Computed values

crystal & case & theory & remark & result \\
\hline
Al(CH3CH(CH2)CH3)F2 adsorbed at the (100) face of NiAl with Al termination & - & rev-vdW-DF2 & - & shortest bond from adsorbate Al to surface Al 2.82 Å; nearest surface Al distance from adsorbate F 1.83 Å; adsorbate Al–C bond length 1.97 Å; largest C-C bond length inside the adsorbate 1.54 Å; adsorbate Al–F bond length 1.89 Å \\
AlH(EtCp) adsorbed on Al-terminated Ni2Al3(10-11) & - & rev-vdW-DF2 & - & shortest bond from adsorbate Al to surface Al 2.54 Å; nearest surface Al distance from adsorbate H 1.71 Å; largest C-C bond length inside the adsorbate 1.53 Å; maximum Al–C bond distance in the adsorbate 2.35 Å; adsorbate Al–H bond length 1.85 Å \\
AlEt3 adsorbed on bare Al(111) & coverage 0.91 per nm², intact & r2SCAN+rVV10 & - & shortest adsorbate Al–surface Al bond length 3.01 Å; largest Δd(Al-C) on adsorption 0.049 Å \\
AlH(CH3)2 adsorbed on Al-terminated RuAl(100) precovered with 5.6 Cl per nm² & surface cell area 1.07 nm² & rev-vdW-DF2 & the search may have missed a lower arrangement of the layer & shortest bond from adsorbate Al to surface Al 2.61 Å; nearest surface Ru distance from adsorbate Al 2.72 Å; nearest surface Al distance from adsorbate C 2.23 Å; nearest surface Al distance from adsorbate H 1.70 Å; maximum Al–C bond distance in the adsorbate 2.11 Å; adsorbate Al–H bond length 1.76 Å \\
atomic Al adsorbed on Al-terminated θ-CuAl2(001) precovered with 8.2 F per nm² & surface cell area 1.83 nm² & rev-vdW-DF2 & the surface itself rearranges; may include a further rebuilding of the surface & shortest bond from adsorbate Al to surface Al 2.65 Å; nearest surface Cu distance from adsorbate Al 2.79 Å \\
adsorbed Al(CH3)I2 on the Al-terminated ZrAl3(110) slab in the D0₂₃ structure & - & rev-vdW-DF2 & some starts fell apart, so it may be short-lived & shortest bond from adsorbate Al to surface Al 2.80 Å; nearest surface Zr distance from adsorbate Al 2.90 Å; nearest surface Al distance from adsorbate I 2.76 Å; adsorbate Al–C bond length 2.01 Å; adsorbate C–H bond length 1.10 Å; maximum Al–I bond distance in the adsorbate 2.86 Å \\
AlH(CH3)2 adsorbed on Al-terminated γ-TiAl(110) precovered with 17.5 Al per nm² & surface cell area 1.37 nm² & rev-vdW-DF2 & an adsorbed state may be short-lived & shortest bond from adsorbate Al to surface Al 2.67 Å; nearest surface Al distance from adsorbate H 1.70 Å; adsorbate Al–C bond length 1.97 Å; adsorbate Al–H bond length 1.79 Å \\
adsorbed AlCl on RhAl(110) (mixed Al/Rh termination, O precoverage 8.9 nm⁻²) & surface cell area 1.01 nm² & rev-vdW-DF2 & the surface itself rearranges; the layer rearranges into a higher form than its reference, and a lower one may exist; may include a further rebuilding of the surface & shortest bond from adsorbate Al to surface Al 2.74 Å; adsorbate Al–Cl bond length 2.09 Å \\